{"formula": "NiFe₃Ta₂", "sg": "R-3m", "xc": "GGA-PBEsol", "lattice constant a [Å]": 4.694, "lattice constant c [Å]": 11.78}
{"formula": "CoMn₂V₃", "sg": "P4/mmm", "xc": "SevenNet-0 (machine-learned potential)", "elastic constant C44 [GPa]": 29.89, "Poisson's ratio (Hill average)": 0.421, "longitudinal speed of sound in a polycrystal [km/s]": 5.826, "transverse speed of sound in a polycrystal [km/s]": 2.147, "elastic Debye temperature [K]": 317.0}
{"formula": "IrRh4In5", "sg": "P4/mmm", "case": "(110) surface, 8.8 Å film", "xc": "r²SCAN", "work function [eV]": 4.62}
{"formula": "W₃Nb₅(110) surface", "sg": "P4/mmm", "case": "11.4 Å thick film", "xc": "MS-B86bl", "calculated band gap [eV]": 0.00}
{"formula": "AlNb₄GeC₂(11-20) surface", "sg": "P-6m2", "case": "4.7 Å thick film", "xc": "r²SCAN+D3(BJ)-ATM", "remark": "doubtful", "density of states within about 0.2 eV of the Fermi level [states/eV per atom]": 0.364}
{"formula": "Ir₄La₈Ba", "sg": "C2/m", "xc": "MACE-MPA-0 (machine-learned potential)", "lowest optical phonon at the zone centre (negative if imaginary) [cm⁻¹]": 18.46}
{"formula": "ordered Mg₀.₄Cd₀.₆S₀.₂Te₀.₈(100) surface", "sg": "Imm2", "case": "9.0 Å thick film", "xc": "PBEsol+D3(BJ)", "remark": "doubtful: it includes the strain energy of another functional's geometry", "surface energy [J/m2]": 0.54}
{"formula": "CdPd₆Pt", "sg": "P4/mmm", "xc": "GGA-PBEsol", "calculated band gap [eV]": 0.00}
{"formula": "SnMg₄TeSe₄", "sg": "Cm", "xc": "HSE", "remark": "doubtful: the cell and its end members may not have kept one structure", "energy of mixing from Mg4SnTe5 and Mg4SnSe5 in the Imm2 structure [meV/atom]": 6.601}
{"formula": "InPt₂Hf₂Sb", "sg": "I-42d", "xc": "r²SCAN", "formation energy [eV/atom]": -1.04}
{"formula": "CsRbBi2S4", "sg": "C2", "case": "(100) surface, 19.6 Å film", "xc": "GGA-PBEsol", "calculated band gap [eV]": 1.70}
{"formula": "Al₅Ni₂Co₂Ru", "sg": "Amm2", "xc": "PET-OMat-S (machine-learned potential)", "shear modulus (Hill average) [GPa]": 80.32, "Young's modulus (Hill average) [GPa]": 208.3, "Poisson's ratio (Hill average)": 0.297, "longitudinal speed of sound in a polycrystal [km/s]": 6.589, "transverse speed of sound in a polycrystal [km/s]": 3.540, "elastic Debye temperature [K]": 511.1}
{"formula": "Ni5Ga4Al", "sg": "P4/mmm", "case": "(110) surface, 4.1 Å film", "xc": "SevenNet-0 (machine-learned potential)", "surface energy [J/m2]": 1.23}
{"formula": "Mn₂LaGeSi", "sg": "I4mm", "xc": "PBEsol+DMFT", "largest lasting moment of a d shell in the paramagnet [μB]": 2.574, "largest instantaneous moment of a d shell [μB]": 3.027}
{"formula": "AlGaNP", "sg": "Pmc2₁", "case": "N-site C (C_N), 1/8 substitution", "xc": "MACE-MPA-0 (machine-learned potential)", "substitution energy [eV]": 2.38}
{"formula": "Sr3Ti2O6", "sg": "I4/mmm", "case": "(101) surface, 11.5 Å film", "xc": "AM05", "density of states within about 0.2 eV of the Fermi level [states/eV per atom]": 0.371}
{"formula": "ZrSSe", "sg": "Pmn2₁", "case": "2D sheet, 3L", "xc": "HSE06+D3", "remark": "doubtful", "ionization energy [eV]": 6.46}
{"formula": "Zn₃HfMg₂(101) surface", "sg": "P4/mmm", "case": "12.0 Å thick film", "xc": "PET-OMAD-S (machine-learned potential)", "surface energy [J/m2]": 1.35}
{"formula": "ZnCo₃", "sg": "R-3m", "xc": "HSE", "remark": "doubtful: it includes the strain energy of another functional's geometry", "formation energy [eV/atom]": -0.04}
{"formula": "Cs2Pt3Se4", "sg": "Fmmm", "case": "P substituting for Se, 1 in 16", "xc": "GGA-PBEsol", "net spin moment of the cell [μB]": 0.994, "largest spin moment on one atom [μB]": 0.161}
{"formula": "Y₂BaSeS₂", "sg": "C2/m", "xc": "GGA-PBEsol", "volume [Å³/atom]": 24.2}
{"formula": "PdNiSn2", "sg": "P-3m1", "xc": "SevenNet-0 (machine-learned potential)", "volume [Å³/atom]": 19.3}
{"formula": "distrontium stannate (Sr₂SnO₄)", "sg": "P4₂/ncm", "xc": "GGA-PBEsol", "formation energy [eV/atom]": -2.48}
{"formula": "AlAgY(10-10) surface", "sg": "P-62m", "case": "18.6 Å thick film", "xc": "vdW-DF3-opt2", "remark": "doubtful: it includes the strain energy of another functional's geometry", "surface energy [J/m2]": 1.44}
{"formula": "rock-salt ZrC", "sg": "Fm-3m", "xc": "WC", "density of states within about 0.4 eV of the Fermi level [states/eV per atom]": 0.168}
{"formula": "Zn₂Ni₃W(110) surface", "sg": "P4/mmm", "case": "3.8 Å thick film", "xc": "r²SCAN", "mean distance to the nearest neighbour [Å]": 2.448, "distance between the film's outermost nuclei [Å]": 2.283, "shortest distance between two atoms [Å]": 2.417}
{"formula": "PbCaBa", "sg": "Pnma", "case": "Pb-site Bi (Bi_Pb), 1/8 substitution", "xc": "PET-OMat-S (machine-learned potential)", "substitution energy [eV]": -0.65}
{"formula": "Sr4GaSi3", "sg": "Pmm2", "case": "Sn substituting for Ga, 1 in 4", "xc": "r²SCAN", "substitution energy [eV]": -0.33}
{"formula": "Ba2RhAuN", "sg": "P4/mmm", "xc": "mBEEF", "volume [Å³/atom]": 25.2}
{"formula": "La5Ag4Cu", "sg": "P4/mmm", "xc": "HSE", "density of states within about 0.2 eV of the Fermi level [states/eV per atom]": 0.669}
{"formula": "CrK₃H₆(110) surface", "sg": "Fm-3m", "case": "5.9 Å thick film", "xc": "BLYP", "remark": "doubtful: it includes the strain energy of another functional's geometry", "surface energy [J/m2]": 0.30}
{"formula": "Zn₂BaSb₂(11-20) surface", "sg": "P-3m1", "case": "6.8 Å thick film", "xc": "r²SCAN+D3(BJ)-ATM", "surface energy [J/m2]": 0.54}